- pristine W(110), reaction HfCp(NMe2)3 → C11H22HfN3* + H* (by C-H scission; HfCp(NMe2)3 = (cyclopentadienyl)tris(dimethylamido)hafnium) at a full inhibitor layer of benzotriazole (bound by benzotriazole → C6H5N3*; 2.0 per nm²), 1.48 nm² periodic slab, gas held at 10 Pa: transition-state theory on rev-vdW-DF2//r2SCAN+rVV10 (remark: not checked against measurements; a product has no bond to the surface, and might desorb; an unconfirmed saddle; assumes that the H is carried off; with estimated vibrations) log10 of the net rate per site in s⁻¹, ignoring competing reactions (150 °C) -6.6, log10 of the net rate per site in s⁻¹, ignoring competing reactions (250 °C) -6.7, log10 of the net rate per site in s⁻¹, ignoring competing reactions (350 °C) -6.7
- SiClOC(CH3)(CHC(CH3)(O)) adsorbed on Si-terminated IrSi(011) (axes b < a < c): rev-vdW-DF2 shortest bond from adsorbate O to surface Si 1.69 Å, shortest bond from adsorbate C to surface Si 1.96 Å, shortest bond from adsorbate Si to surface Ir 2.33 Å, longest C-C bond length within the adsorbate 1.52 Å, longest C-O bond length within the adsorbate 1.45 Å, O-Si bond length within the adsorbate 1.65 Å
- Pb2ZrTiO6 (space group R3m), P on Pb's site, on the 3a site with 9 O neighbours at a mean 2.77 Å: DFT-r2SCAN (remark: this charge state isn't settled) distance from the P atom to its nearest neighbour, O (charge +3) 1.51 Å, displacement of the P atom from the lattice site (charge +3) 1.11 Å, distance from the P atom to its nearest neighbour, O (charge +1) 1.64 Å, displacement of the P atom from the lattice site (charge +1) 0.83 Å, distance from the P atom to its nearest neighbour, O (charge 0) 1.64 Å, displacement of the P atom from the lattice site (charge 0) 0.80 Å
- zinc-blende GaSb (space group No. 216), H dopant on a Sb site (HSb), 1×10²⁰ cm⁻³ defects in the -2 charge state, H displaced on relaxation into an interstitial–vacancy-like pair, without phonon–carrier scattering: HSE06 (partly with r2SCAN force constants) + T-matrix and Boltzmann transport (remark: the same calculation in r2SCAN missed its lab check on dopants that give free carriers; the defect's scattering is probably a little low; from a small supercell, whose images affect the defect strongly; rough, as an atom is too loosely held to be harmonic) reduction of the lattice thermal conductivity at 300 K 78 %, added thermal resistivity at 300 K 85 m K/kW
- SF$_{6}$ adsorbed on bare bixbyite-structured In$_{2}$O$_{3}$(111), undissociated, 0.56 molecules/nm²: r2SCAN+rVV10 shortest nonbonded distance from adsorbate F to surface In 2.84 Å, largest change in S-F bond length on adsorption 0.019 Å
- AlBrCl on the Al-terminated (110) surface of Al$_{3}$Ta: rev-vdW-DF2 (remark: this method missed its lab check) formation energy (against Al(s), HBr(g), HCl(g) and H2(g)) -3.29 eV
- isolated neutral Ti–Cd atom pair, lowest electronic state found, head-on collision, vs. center-of-mass energy: scalar-relativistic r2SCAN (remark: not checked against measurements) distance of closest approach (at 300 eV) 0.827 Å, distance of closest approach (at 1000 eV) 0.602 Å, distance of closest approach (at 3000 eV) 0.4153 Å
- amorphous WO3 with 4.1 OH per nm² (a model of tungsten's native oxide), reaction O-H* + RuO4 → O-RuO3(OH)*, 1.46 nm² cell, gas at 10 Pa: transition-state theory on rev-vdW-DF2//r2SCAN+rVV10 (remark: this method missed its lab check on sticking probabilities; a lower path may exist; one patch of a glass that a learned potential made; with estimated vibrations) log10 of the rate constant of the reaction from the adsorbed state in s⁻¹ (250 °C) 1.0
- yttrium-doped Hf$_{0.5}$Zr$_{0.5}$O$_{2}$, antipolar orthorhombic phase (Pbca), 6.25% of cation sites doped, 1.56% of oxygen sites vacant as compensation, σ = 0, single SQS configuration, Hf$_{15}$Zr$_{15}$Y$_{2}$O$_{63}$: HSE06 on r2SCAN+rVV10 geometries (remark: not checked against measurements) theoretical band gap (counting any defect levels) 5.03 eV
- amorphous HfO2 with 6.7 OH per nm², reaction Hf(NMe2)4 → HfC8H24N4(H)* (in which the surface's O-H bond parts, with what it took from the surface in brackets; Hf(NMe2)4 = tetrakis(dimethylamido)hafnium) at a full inhibitor layer of 1,3-dimethylimidazol-2-ylidene (bound by IMe + H* → C5H9N2*; 0.8 per nm²), 1.19 nm² cell: r2SCAN+rVV10 (remark: one patch of a glass that a learned potential made) reacting N-H distance at the transition state 1.51 Å, reacting O-H distance at the transition state 1.08 Å
- a-SiO$_{2}$ carrying 1.4 free OH nm⁻², ligand transfer O* + Hhfac → O-H* + hfac*, which hands hfac to a top Si atom (originally bonded to 4 O), 1.45 nm² slab cell: rev-vdW-DF2//r2SCAN+rVV10 (remark: not checked against measurements; one patch of a glass that a learned potential made; the site is in a strained three-membered ring; the surface is metastable, as it has a lower form) adsorption energy before reaction (negative if bound) -0.86 eV
- (111)-oriented polar orthorhombic Hf$_{0.5}$Zr$_{0.5}$O$_{2}$ (space group Pca2_1) between short-circuited (0001)-oriented ruthenium electrodes, 6 cation planes thick, ordered alloy, hcp Ru strained to fit the film, abrupt single-domain model, polarization counted from cubic fluorite, polarized from bottom to top, with one added H atom in the top electrode, one per 45 Å², neutral cell, planes counted from the interface that the polarization points away from: r2SCAN+rVV10 (remark: not checked against measurements) out-of-plane polar cation-anion offset in cation plane 1 0.16 Å, out-of-plane polar cation-anion offset in cation plane 2 0.19 Å, out-of-plane polar cation-anion offset in cation plane 3 0.18 Å, out-of-plane polar cation-anion offset in cation plane 4 0.18 Å, out-of-plane polar cation-anion offset in cation plane 5 0.18 Å, out-of-plane polar cation-anion offset in cation plane 6 0.23 Å
- H interstitial in a TiN(001)/amorphous ZrO$_{2}$/TiN(001) stack containing 5.2 additional O per nm², d = 2.0 Å from the electrode's outermost plane, interface 1, 8.6×10¹³ cm^-2: DFT-r2SCAN (remark: one site in one model; only its sign was checked against measurements) shift of the electron barrier (positive if the effective work function rises) -0.10 eV
- gas-phase dissociative electron attachment e⁻ + InH2(hmds) → InH(hmds) + H⁻, hmds: bis(trimethylsilyl)amido: ωB97M-V//ωB97X-D3(BJ) (remark: not checked against measurements) thermochemical threshold energy at 0 K 2.23 eV
- wurtzite-structure GaN containing 4.17 at.% zinc and 4.17 at.% tin relative to total cations, fully relaxed, single Ga$_{44}$Zn$_{2}$Sn$_{2}$N$_{48}$ SQS, single domain: DFT-PBEsol (remark: not checked against measurements) elastic constant C11 333 GPa, elastic constant C12 126 GPa, elastic constant C13 93 GPa, elastic constant C33 368 GPa, elastic constant C44 87 GPa
- aqueous-phase oxidation of Si(SiH$_{3}$)$_{2}$(OH)-SiH$_{3}$ (a model cluster for silicon) by HO$_{2}$⁻ at the Si-Si bond, stepwise oxidation, etchant concentration 1 mol/L, no extra explicit H2O: ωB97M-V/SMD//B3LYP-D4 (remark: this method missed its lab check; with so few waters the separated reactants lie too high, so the etchant seems too reactive) gas-phase electronic part of the Gibbs energy barrier at 25 °C 42.7 kJ/mol, continuum solvation part of the Gibbs energy barrier at 25 °C -10.5 kJ/mol, zero-point part of the Gibbs energy barrier at 25 °C 0.8 kJ/mol, thermal enthalpy part of the Gibbs energy barrier at 25 °C -2.1 kJ/mol, entropic (-TΔS) part of the Gibbs energy barrier at 25 °C 7.3 kJ/mol